First-principles data

## hydroxylated α-Al₂O₃(11̄02) surface with 4.1 terminal and 4.1 bridging OH groups per nm², Si atom (in C3H9Si; bonded to 3 C, and to O of the surface) of reacted SiMe3Cl (split into C3H9Si (on O) and Cl (on Al)), adsorption density 0.82 nm⁻²
r²SCAN+rVV10 results
remark: other products may be lower
smallest bond length d(Si–C): 1.85 Å
longest Si–C bond length: 1.86 Å
Si–O bond length to the surface: 1.71 Å
perpendicular height above the outermost heavy atom of the adsorbate-free substrate: 1.5 Å

## bare β-Ga2O3(010), Si atom (bonded to 3 C and Cl) of intact adsorbed SiMe3Cl, coverage 0.73 per nm²
r²SCAN+rVV10 results
remark: the surface is metastable, as it has a lower form; at best metastable, as a reacted form is lower
smallest bond length d(Si–C): 1.84 Å
longest Si–C bond length: 1.86 Å
bond length d(Si-Cl): 2.16 Å
perpendicular height above the outermost heavy atom of the adsorbate-free substrate: 3.1 Å

## bare NiSi(010), in the setting Pnma, whose b is the shortest axis, Si atom (bonded to 3 C and N; one of 2 alike) of intact adsorbed SiMe3(NHSiMe3), coverage 0.44 per nm²
r²SCAN+rVV10 results
remark: the thin slab distorts; the surface is metastable, as it has a lower form; at best metastable, as a reacted form is lower
smallest bond length d(Si–C): 1.85 Å
longest Si–C bond length: 1.86 Å
bond length d(Si-N): 1.86 Å
perpendicular height above the outermost heavy atom of the adsorbate-free substrate: 3.2 Å